Simulation summary

Crystal; Space group; Case; Theory; Remark; Result; expt.
Ta4As3P; C2; -; HSE06+D3(BJ)-ATM; -; theoretical band gap 0.00 eV; -
wurtzite gallium(III) arsenide; -; -; PBE0@PBE; -; theoretical band gap 1.87 eV; GaAs (phase not stated): band gap = 1.42 eV (crystalline material)
Janus PtSSe; -; nanosheet, N = 2 layers; PBE+D3(BJ); -; theoretical band gap 0.36 eV; -
ScRuFe2O6; R3; neutral iron on the scandium site, periodic cell with 40 atoms; DFT (PBE); doubtful: the average over energy may be far from the value at the Fermi level itself, and can even change the other way; "density of states within about 0.4 eV of the Fermi level 0.556 states/eV per atom; spin polarisation near the Fermi level 27.39 %"; -